With GGA-PBEsol, we obtain for AlB₂N₃ (I-4m2) (at 12 gigapascals) a lowest optical phonon at the zone centre (negative if imaginary) of 329.5 cm⁻¹, a mean lattice thermal conductivity at 300 K of 243.5 W/(m K), a lattice thermal conductivity across the c axis at 300 K of 282.3 W/(m K) and a mean lattice thermal conductivity at 300 K with a single isotope of each element of 261.1 W/(m K).